DFT results

RuNO2F6 [Cmmm], at 3 GPa | rVV10 (remark: doubtful: it relaxed to a cell whose proportions differ from the given one's by over 8%) | largest local spin magnetic moment μ_spin 1.751 Bohr magnetons
BaCo₂F₆ [P3̄1m], uniaxial strain ∥ [112̄0]: +2.4% | PBEsol+U | largest local spin magnetic moment μ_spin 2.775 Bohr magnetons
CoTaO3 [R-3] | BLYP | largest local spin magnetic moment μ_spin 1.908 Bohr magnetons
ilmenite-type NiTiO₃ | DSH (remark: not the ground state) | largest local spin magnetic moment μ_spin 1.834 Bohr magnetons [measured: ordered moment 2.3 μB (for Ni, neutron diffraction)]